DFT results

At the HSE06 hybrid DFT level, HfTaNbC$_{3}$ [P3m1, no. 156] ((11$\bar{2}$0) plane strained biaxially by -1.2%) shows an average DOS within approximately ±0.2 eV of the Fermi level of 0.208 states/eV per atom. According to r2SCAN meta-GGA, Y$_{3}$Ru$_{2}$Ag [P4/mmm, no. 123] has a lattice parameter a of 3.422 Å, a lattice parameter c of 10.77 Å, a density of 7.591 g/cm^3, an avg. NN distance r$_{NN}$ of 2.954 Å and a mean bond length at the Ag site for 14-fold coordination of 3.308 Å. At the DFT-LDA level, H2AlBr5 [P1] shows a mean atomic volume of 24 Å³/atom. According to PET-MAD-S 1.6+D3(BJ) (machine-learned potential), Rb$_{4}$NaH$_{5}$ [R$\bar{3}$m, no. 166] has a lowest optical phonon frequency at Γ (imaginary shown as negative) of 39.04 1/cm.